DFT results

Crystal & System & Theory & Remark & Result \\
\hline
clean (0001) surface of ruthenium & bis(ethylcyclopentadienyl)ruthenium adsorbed on a full inhibitor layer of 1-octanethiol (bound by OctSH → C8H17S* + ½ H2; 5.7 per nm²), cell footprint 1.57 nm² & rev-vdW-DF2//r2SCAN+rVV10 & not checked against measurements & E$_{ads}$ of the molecule (negative = bound) -0.38 eV \\
clean (111) surface of copper & reaction HfCl4 → HfCl4* (between the inhibitors) at a full inhibitor layer of p-toluidine (bound by toluidine → C7H8N* + ½ H2; 4.0 per nm²), less one molecule per cell,, at a gas pressure of 10 Pa, in a 1.48 nm² simulation cell & transition-state theory on optB88-vdW//r2SCAN+rVV10 & not checked against measurements; from a constrained structure, not a true saddle; the inhibitors move aside, over an unknown barrier; the top may be a constrained point on the way into the layer; with estimated vibrations & Arrhenius activation energy referenced to the adsorbed state at 250 °C 0.70 eV; log10(k/s⁻¹) from the adsorbed state at 250 °C 6.4; common logarithm of the rate coefficient for the reverse process (per second) at 250 °C -4.1; base-10 logarithm of the reactive sticking coefficient, 250 °C -5.0 \\
amorphous HfO$_2$ with 6.7 OH/nm² & reaction C4H11O3Si* + H2O → Si(nBu)(OH)3 + OH* at a full inhibitor layer of butyltrihydroxysilane (bound by Si(nBu)(OH)3 + OH* → SiC4H11O3* + H2O; 4.2 per nm²), cell footprint 1.19 nm² & ωB97M-V//r2SCAN+rVV10 & r2SCAN+rVV10 missed its lab check on layers' densities and losses; a higher saddle may lie on the way; a lower path may exist; one patch of a glass that a learned potential made; the reference surface relaxed to a lower form & E$_{TS}$ − E$_{IS}$, with the adsorbed state as initial state (IS) 1.16 eV; TS energy relative to separated reactants 0.31 eV \\
clean (110) surface of tungsten & reaction [C6H5O3P]H* + Hf(NMe2)4 → [C6H5O3P]Hf(NMe2)3* + HNMe2 (Hf(NMe2)4 = tetrakis(dimethylamido)hafnium) at a full inhibitor layer of phenylphosphonic acid (bound by PhPO3H2 → PC6H6O3* + ½ H2; 2.0 per nm²), at a gas pressure of 10 Pa, in a 1.48 nm² simulation cell & transition-state theory on rev-vdW-DF2//r2SCAN+rVV10 & not checked against measurements; an upper limit; other bonds change too; with estimated vibrations & log10 of the net rate per site in s⁻¹ at 150 °C, ignoring competing reactions 4.1; log10 of the net rate per site in s⁻¹ at 250 °C, ignoring competing reactions 4.1; log10 of the net rate per site in s⁻¹ at 350 °C, ignoring competing reactions 4.0 \\
pristine TiN(100) & reaction [C6H5O]* + Ru(tmm)(CO)3 → [C6H5O]Ru(tmm)(CO)2* + CO (Ru(tmm)(CO)3 = tricarbonyl(trimethylenemethane)ruthenium) at a full inhibitor layer of phenol (bound by phenol → C6H5O* + ½ H2; 5.6 per nm²), at a gas pressure of 10 Pa, in a 1.78 nm² simulation cell & transition-state theory on optB88-vdW//r2SCAN+rVV10 & not checked against measurements; from a constrained structure, not a true saddle; other bonds change too; with estimated vibrations & log10(k/s⁻¹) from the adsorbed state at 250 °C -102.2 \\
amorphous SiO$_2$ with 4.1 OH/nm² & tetrakis(dimethylamido)hafnium adsorbed on a full inhibitor layer of octylphosphonic acid (bound by OctPO3H2 + OH* → PC8H18O3* + H2O; 4.1 per nm²), at a gas pressure of 10 Pa, in a 1.45 nm² simulation cell & transition-state theory on optB88-vdW//r2SCAN+rVV10 & not checked against measurements; one patch of a glass that a learned potential made; the slab has a lower form; with estimated vibrations & common logarithm of the fraction of sites occupied by the intact molecule at equilibrium at 250 °C, disregarding reactions -5.5 \\
amorphous Si3N4 with 4.3 NH2 and 4.3 NH per nm² & dicobalt hexacarbonyl tert-butylacetylene adsorbed, 1.16 nm² cell & r2SCAN+rVV10 & a lower, reacted state exists; one patch of a glass that a learned potential made; the slab has a lower form & d$_{min}$(O_molecule–H_surface) 2.30 angstrom; net Bader charge on the adsorbed molecule -0.04 e \\